Cd2HgCl6 (space group C2/m) was studied in PBE+D3(BJ), where its energy of formation equals -1.01 eV/atom.
A 2D sheet of alpha-SnS (space group Pnma) (1 layer thick) was studied in PET-MAD-S 1.6 (machine-learned potential) (remark: doubtful: it includes the strain energy of another functional's geometry), where its energy of formation equals -0.42 eV/atom.
Within r²SCAN, orthorhombic W2NbVO8 (space group Cmm2) (remark: doubtful: it includes the strain energy of another functional's geometry) is found to have an energy of formation of -2.44 eV/atom.
orthorhombic Ca2PbO4 (space group Pbam) was studied in PBE, where its energy of formation equals -2.16 eV/atom.